compound  space group  case  method  remark  result
Ru3Mo5  C2/m  -  DFT (LDA)  -  density of states within about 0.2 eV of the Fermi level 1.019 states/eV per atom
HfSeTe  -  atomically thin sheet  SevenNet-l3i5 (machine-learned potential)  -  mean in-plane Young's modulus of the sheet 45.44 N/m
Ge2HfTiO6  I4mm, No. 107  -  SevenNet-0 (machine-learned potential)  -  volume 13 Å³/atom
Hf6AlC7  R-3m  -  SevenNet-0 (machine-learned potential)  -  formation energy -0.8 eV/atom
wüstite (iron(II) oxide)  -  +0.5% (001) biaxial strain  DFT (PBEsol)  -  magnetic moment 2.0 μB/atom
Cd3Zn2S4Se  R3m  -  revPBE+D3(BJ)  -  bulk modulus 62 GPa
BaFe2PSb  I4mm, No. 107  -  MS2  -  calculated band gap 0.0 eV
VTeF2  P4/mmm  -  DFT (PBEsol)  not the ground state  density 4.698 g/cm³; mean distance to the nearest neighbour 2.087 Å; lattice constant a 3.790 Å; lattice constant c 5.329 Å; mean distance from the V site to its 4 nearest neighbours 1.895 Å